Computed values

Within harmonic transition-state theory on rev-vdW-DF2, the loss of one H atom from adsorbed CHNH₂ to the Ru(0001) surface, leaving CNH₂* and H* (remark: this method missed its lab check on barriers) is found to have a log10(k_f/s⁻¹) at 200 °C of 13.0, a log10(k_f/s⁻¹) at 300 °C of 13.1, a log10(k_f/s⁻¹) at 400 °C of 13.1 and a log10 of the reverse reaction rate per site in s⁻¹ at unit coverages and 300 °C of 6.6. Ga-site Cu in wurtzite GaN (P6₃mc, no. 186) (net spin 3 μB at charge +1 and 2 μB at charge 0) was studied in DFT-r2SCAN, where its mass-weighted atomic displacement between the relaxed +1 and 0 charge states equals 1.14 amu^½ Å and its maximum ionic displacement between the +1 and 0 charge states equals 0.07 angstrom. layered hexagonal AlN (layers constrained to be planar) co-doped with 8.33% Mg on the cation sublattice and 8.33% O on the anion sublattice (stress-free, one quasi-random Al44Mg4N44O4 cell) was studied in HSE06 on r²SCAN+rVV10 geometries (remark: not checked against measurements), where its ΔE_VBM with respect to the wurtzite phase (aligned at anion sites) equals 0.96 eV and its E_CBM − E_CBM(wurtzite), aligned at the anions equals 0.35 eV. Within ωB97M-V//r²SCAN+rVV10, the reaction Mo(CO)6 → Mo(CO)5* + CO at a full inhibitor layer of 1,3-dimethylimidazol-2-ylidene (bound by IMe + H* → C5H9N2*; 0.7 per nm²) on amorphous SiO2 with 4.1 OH per nm² (1.45 nm² cell) (remark: not checked against measurements; one patch of a glass that a learned potential made; the slab has a lower form) is found to have a ΔE_r for forming the adsorbed products from the non-interacting reactants of -0.33 eV and an energy of the separated products relative to the separated reactants of -0.12 eV. A Si atom (in SiH; bonded to H, and to O and 2 Ir of the surface) of reacted SiH2 (split into SiH (on Ir and O) and H (on Ir)) on (2×2) phase of fcc-site O on Ir(111) at 1/4 ML coverage (coverage 0.98 per nm²) was studied in r²SCAN ΔSCF on r²SCAN+rVV10 geometries (remark: not checked against measurements; other products may be lower), where its Si 2p3/2 BE shift from Si with 2 bonded H neighbors in SiH₂ vapor (WF of the adsorbate-free surface added) equals -2.81 eV, its initial-state (IS) shift of the Si 2p3/2 core-electron binding energy from that of Si attached to 2 H in gaseous SiH₂, corrected by adding the adsorbate-free surface's work function equals 0.97 eV and its screening contribution to the Si 2p3/2 binding energy shift with respect to Si bound to 2 H in gaseous SiH₂, with the work function of the adsorbate-free surface added equals -3.78 eV. the aqueous cleavage of the Si-N bond of Si(NH2)(OH)2-N(SiH3)2 (a cluster model of silicon nitride) by F⁻ (3 further explicit waters, etchant at 1 mol/L, associative path) was studied in ωB97M-V/SMD//B3LYP-D4 (remark: this method missed its lab check; ωB97M-V's Si-N barriers are far below those from measured etch rates), where its gas-phase electronic component of the free-energy barrier at 25 °C equals -94.6 kJ mol⁻¹, its continuum solvation term of the activation Gibbs energy ΔG‡ at 25 °C equals 91.2 kJ mol⁻¹, its ΔZPVE term in ΔG‡ (25 °C) equals 17.3 kJ mol⁻¹, its thermal enthalpy component of the free energy barrier at 25 °C equals -7.6 kJ mol⁻¹ and its entropic contribution (−TΔS‡) to the Gibbs free energy of activation at 25 °C equals 73.9 kJ mol⁻¹. Within DFT-r2SCAN, Sn-substituted Si₃Ge (P-4m2, 3.12% of Ge atoms replaced, dopant density 3.8×10²⁰ cm⁻³) (ordered alloy, periodic array of neutral dopants, at the undoped r2SCAN lattice, no spin-orbit coupling) (remark: not checked against measurements) is found to have a ratio of doped to pristine conduction band velocity where E_F would lie with one electron per dopant, corrected for the array's zone folding of 1, an unfolded conduction band (CB) weight at the Fermi level for an electron density equal to the dopant density of 99 %, a fraction of conduction-band weight on tin at the level one electron per dopant would fill to of 1.3 % and a projected weight of the undoped conduction band on the atom to be replaced, at the level one electron per dopant would reach of 1.3 %. Within HSE06 on r²SCAN geometries (VASP), interstitial helium at a (0001) single Shockley-type stacking fault, (3,1) in Zhdanov notation, in hexagonal CSi (P6₃mc, no. 186) (4H polytype, Zhdanov numbers counted towards the Si face, charge 0, relative to its lowest site in the bulk) (remark: not checked against measurements) is found to have a relative defect energy ΔE at a site neighbouring 4 Si, 0.3 Å from the fault mid-plane on the anion-face side of 0.575 eV and a defect site energy at a distance of 2.4 Å from the central plane of the fault in the cation-face direction (coordination: 3 Si, 3 C) of -0.007 eV. Within RPBE//rev-vdW-DF2, the reaction CH3NH2* → CH3* + NH2* on Al/Ir-terminated IrAl(110) (remark: not checked against measurements) is found to have a reaction energy at infinite separation of the adsorbed species of 0.13 eV. As-doped 4H-SiC (P6₃mc, 1.56% of C sites substituted, 7.6×10²⁰ cm⁻³) (periodic array of neutral dopants, site beside 4 Si (hexagonal), at the undoped r2SCAN lattice, site symmetry 3m, no spin-orbit coupling) was studied in TASK on r²SCAN geometries (remark: not checked against measurements; another form is close in energy, and other methods may prefer it), where its n/N_D equals 1. Within ωB97M-V/SMD//B3LYP-D4 with no outer waters, the [Fe(C₂HO₄)(H₂O)₅]2+ cation in aqueous media (octahedral, sextet, ligand bound by 1 carboxyl O, protonated at carboxyl O; ligand, in any protonation state: oxalate) is found to have a HOMO level of -10.773 eV, a LUMO energy level (E_LUMO, potentially a diffuse state) of -2.204 eV, a ΔE_solv (continuum model) of -997.9 kJ mol⁻¹ and a dipole moment in the center-of-mass frame of 22.48 D. wurtzite Al0.75Sc0.25N with compensating vacancies on 2.08% of the cation sites and compensating vacancies on 2.08% of the N sites (stress-free, one quasi-random Al35Sc12N47 cell) was studied in DFT-r2SCAN, where its static dielectric tensor component ε_11 = ε_22 at constant strain (3 ∥ c) equals 9.17 and its static k value along c at fixed strain equals 13.12. Within PBEsol on r²SCAN geometries, shear displacement of 1/6[112̄] across the (111) slip plane in cubic Pt (Fm3̄m, no. 225) (under 3% tensile strain along the plane's normal, counting the work against that constant stress) (remark: not checked against measurements) is found to have a generalized stacking fault energy (GSFE) at the end of the slip path, relaxed only normal to the fault plane of 250 mJ/m². the aqueous cleavage of the Ge-Si bond of Ge(SiH3)(OH)2-SiH3 (a cluster model of SiGe) by water (helped by F⁻) (3 further explicit waters, etchant at 1 mol/L, associative path) was studied in r²SCAN-D4/SMD//B3LYP-D4 (remark: this method missed its lab check; in ωB97M-V/SMD it lies below a neighboring minimum, so is no barrier from that side), where its TS3 Gibbs energy vs. free reactants (2 H transfers, 25 °C) equals 106.4 kJ mol⁻¹. an adlayer of atomic Si on Si-terminated IrSi(011) (axes b < a < c) (1.57 nm² cell) was studied in rev-vdW-DF2, where its work function at an adsorbate density of 10.2 nm⁻² equals 4.92 eV, its q_Bader per adsorbate (average, 10.2 nm⁻²) equals 0.28 e, its work function at an adsorbate density of 12.7 nm⁻² equals 4.72 eV, its q_Bader per adsorbate (average, 12.7 nm⁻²) equals 0.20 e, its work function at an adsorbate density of 16.5 nm⁻² equals 4.77 eV and its q_Bader per adsorbate (average, 16.5 nm⁻²) equals 0.16 e. LuNi2B2C (I4/mmm) (r2SCAN structure) was studied in DFT-PBEsol, where its specific Sharvin conductance, (001) plane equals 0.718 ×10¹⁵ S/m², its specific Sharvin conductance, (100) plane equals 0.727 ×10¹⁵ S/m², its specific Sharvin conductance, (110) plane equals 0.789 ×10¹⁵ S/m², its specific Sharvin conductance, (101) plane equals 0.740 ×10¹⁵ S/m² and its specific Sharvin conductance, (111) plane equals 0.784 ×10¹⁵ S/m². the TaN(101̄1) surface reaction COH* → CO* + H* (ε phase, N-terminated slab) was studied in optB88-vdW//rev-vdW-DF2 (remark: the same calculation in rev-vdW-DF2 missed its lab check), where its energy barrier for the surface reaction from the adsorbed initial state equals 0.54 eV. gaseous TiBr (name: titanium monobromide) was studied in ωB97M-V//ωB97X-D3(BJ), where its change in cation energy upon geometry optimization from the neutral structure equals -0.05 eV and its energy change of the anion on relaxation from the neutral geometry equals -0.06 eV. Within B2GP-PLYP-D3(BJ)//ωB97X-D3(BJ), the gas-phase ion-pair formation e⁻ + Ta(O)H(OiPr)2 → TaH(OiPr)2⁺ + O⁻ + e⁻ (remark: not checked against measurements) is found to have a thermodynamic threshold energy at 0 K of 13.00 eV. CH₃CH₂CH₂_ad → CH₃CH₂CH_ad + H_ad on PtSi (011) (Si-terminated, axes b < a < c) was studied in r²SCAN+rVV10//rev-vdW-DF2 (remark: the same calculation in rev-vdW-DF2 missed its lab check; the barrier may be too low, as DFT didn't follow the whole path), where its energy barrier for the surface reaction from the adsorbed initial state equals 1.82 eV. Within PBE0-D3(BJ)//ωB97X-D3(BJ), the reaction GaCl₃(CO)(g) + e⁻ → GaCl₂(CO)⁺(g) + Cl⁻(g) + e⁻ (remark: not checked against measurements) is found to have a thermodynamic threshold energy at 0 K of 8.18 eV. Within transition-state theory on optB88-vdW//r²SCAN+rVV10, RuO4 adsorbed on a full inhibitor layer of trichloro(propyl)silane (bound by Si(nPr)Cl3 → SiC3H7Cl2* + Cl*; 1.7 per nm²) on bare TiN(100) (1.78 nm² cell, gas at 10 Pa) (remark: not checked against measurements; its electronic state is in doubt; with estimated vibrations) is found to have a common logarithm of the fraction of sites occupied by the intact molecule at equilibrium at 250 °C, disregarding reactions of 0.0. Within HSE06 on r²SCAN+rVV10 geometries, a substrate-free HfO₂ film 5 cation layers thick, cut parallel to the (112) plane of the tetragonal P42/nmc crystal (indexed on a 3.6 × 3.6 × 5.2 Å cell, bare, held to its symmetry) (remark: not checked against measurements; keeps its phase only while its symmetry is held) is found to have a specific surface energy (mean of both faces) of 1.77 J/m2, a ΔE_tot w.r.t. the bulk P21/c phase of 957.0 meV per cation and an abs. face-to-face vacuum-level offset of 0.00 eV. Within ωB97M-V//ωB97X-D3(BJ), the gas-phase dissociation ZrHCl3 → ZrHCl2 + Cl (remark: not checked against measurements) is found to have a BDE at 0 K of 5.06 eV. Ca-doped tetragonal (P42/nmc) Hf₀.₅Zr₀.₅O₂ with Ca on 3.12% of cation sites and compensating vacancies on 1.56% of O sites (clamped to the polar phase's (111) plane at +2% biaxial strain, in its own lowest orientation, one quasi-random Zr16Hf15CaO63 cell) was studied in DFT (LDA) (remark: not checked against measurements; the tetragonal cell is distorted, and is tetragonal only on average), where its smallest pseudocubic lattice constant equals 5.052 angstrom, its length of the middle pseudocubic axis equals 5.053 angstrom and its longest pseudocubic lattice parameter equals 5.161 angstrom. gaseous WBr6 (name: tungsten hexabromide) was studied in binary-encounter-Bethe (BEB) theory on Hartree-Fock orbitals with an ωB97M-V threshold (remark: not checked against measurements; Hartree-Fock's electronic state may differ from DFT's), where its total cross section for ionization by electron impact at 12 eV equals 1.32 Å², its total cross section for ionization by electron impact at 15 eV equals 5.21 Å², its total cross section for ionization by electron impact at 20 eV equals 12.4 Å², its total cross section for ionization by electron impact at 30 eV equals 20.7 Å², its total cross section for ionization by electron impact at 50 eV equals 26.6 Å² and its total cross section for ionization by electron impact at 70 eV equals 27.0 Å². An O atom (bonded to 3 In and 1 Ga; 3.30 Å from the defect) at interstitial H (charge -1; as a hydroxyl; nearest metals Zn at 2.2 Å, Ga at 2.4 Å, Ga at 2.6 Å, In at 2.7 Å and Ga at 3.1 Å) in amorphous-phase InGaZnO₄ was studied in HSE06 on r²SCAN geometries (remark: such values missed their lab check; a learned potential made the glass; the structure isn't a minimum in HSE06; metals trap two of the electrons, and in HSE06 such forms are almost never as stable as charge +1; includes a lasting rearrangement of the glass), where its electric quadrupole coupling constant C_Q of the O-17 nucleus equals 2.50 MHz. Within r²SCAN+rVV10, calcium- and vanadium-codoped wurtzite AlN, with 4.17% and 2.08% of cation sites occupied, respectively (stress-free, one quasi-random Al45Ca2VN48 cell, uniform polarization reversal through the layered hexagonal structure) (remark: not checked against measurements) is found to have a switching barrier E_b of 206.7 meV per formula unit, an energy of the switched state relative to the initial state, with the dopant sites unchanged of 0.8 meV per formula unit and a P_s = ΔP/2 along the c axis of 131.9 μC/cm². Aluminum atoms randomly occupying tantalum lattice sites in trigonal NTa₂ (P3̄m1, no. 164) (3.0 per 100 lattice sites, or 5% of the Ta sites) was studied in DFT-PBEsol, where its typical nearest-neighbor distance d(Al–Al) equals 3.52 angstrom, its typical distance d(Al–N) to the closest N atom equals 2.15 angstrom, its typical distance d(Al–Ta) to the closest Ta atom equals 2.83 angstrom, its typical nearest-neighbor distance d(N–N) equals 3.05 angstrom, its typical distance d(N–Ta) to the closest Ta atom equals 2.15 angstrom and its typical nearest-neighbor distance d(Ta–Ta) equals 2.94 angstrom. Within HSE06 on r²SCAN+rVV10 geometries, the polar o-phase of Hf₀.₅Zr₀.₅O₂ (Pca2₁) (clamped to the polar phase's (001) plane at -2% biaxial strain, in its own lowest orientation, one quasi-random Hf16Zr16O64 cell) (remark: not checked against measurements) is found to have a computed bandgap of 5.65 eV. the gas-phase ion-pair formation e⁻ + RuCpCl → RuCp⁺ + Cl⁻ + e⁻ was studied in CCSD(T)//ωB97X-D3(BJ) (remark: not checked against measurements; some of this molecule's thresholds have a large triples correction), where its thermodynamic threshold energy at 0 K equals 7.20 eV. An O atom (in C2H3O; bonded to C, and to Si of the surface) of reacted acetic acid (split into C2H3O (on N and Si) and OH (on Si)) on bare β-Si3N4(0001) (coverage 0.67 per nm²) was studied in r²SCAN+rVV10 (remark: the surface is metastable, as it has a lower form; other products may be lower), where its bond length d(O-C) equals 1.29 angstrom, its O(adsorbate)-Si(surface) bond distance equals 1.73 angstrom and its height above the topmost non-hydrogen atom of the adsorbate-free surface equals 0.9 angstrom.